Simulation summary

* alpha-MnMoO4 (C2/m): DFT (PBE) (remark: in its own antiferromagnetic order) net magnetic moment 0.00 μB/atom
* alpha-manganese(II) orthosilicate: DFT (PBEsol) (remark: in its own antiferromagnetic order) net magnetic moment 0.00 μB/atom
* rock-salt europium(II) selenide (Fm-3m, no. 225): vdW-DF2 net magnetic moment 3.50 μB/atom; vs experimental value: saturation moment per atom 3.35 μB (NaCl type, 0 K, ferromagnetic state in applied field)
* cubic triiron silicide (Fm-3m, no. 225): revTPSS net magnetic moment 1.23 μB/atom; vs experimental value: saturation moment per atom 1.15 μB (D0_3, polycrystal, 300 K, MPMS magnetometry)
* CrPdO2 delafossite: vdW-DF2 (remark: in its own antiferromagnetic order) net magnetic moment 0.00 μB/atom
* MgFe2O4 (Imma): optB88-vdW net magnetic moment 0.01 μB/atom; vs experimental value: MgFe2O4 (spinel, Fd-3m): saturation moment per atom 0.157 μB
* tetragonal Ru2CeSi2 (I4/mmm, no. 139): BEEF-vdW net magnetic moment 0.00 μB/atom
* tetragonal ytterbium vanadate (I41/amd, no. 141): LAK net magnetic moment 0.17 μB/atom
* CsCl-type PdLu: r²SCAN+rVV10 net magnetic moment 0.00 μB/atom
* Cr2AlC MAX phase (P63/mmc): HSE06+D3 net magnetic moment 0.11 μB/atom
* columbite cobalt(II) niobate: PBE+D3 (remark: D3 may have made this false) net magnetic moment 0.33 μB/atom
* Th3Si2 (P4/mbm): PBE0 net magnetic moment 0.00 μB/atom